Simulation summary

1. α-quartz SiO2(0001) with 9.7 geminal OH groups per nm², etch step (*O)2Si(OH)2 + HI(g) → (*O)2SiI(OH) + H2O(g) (HI replacing OH), 1.44 nm^2 surface supercell: r2SCAN+rVV10 (remark: the saddle covers only a later part of the step) silicon-iodine distance in the transition-state geometry, for the bond that forms 2.57 Å, oxygen-hydrogen distance in the transition-state geometry, for the bond that forms 0.97 Å, I-H separation at the saddle point (bond broken in the reaction) 2.63 Å, Si-O separation at the saddle point (bond broken in the reaction) 2.41 Å, lower bound on ν‡, the imaginary frequency at the saddle point 75 cm-1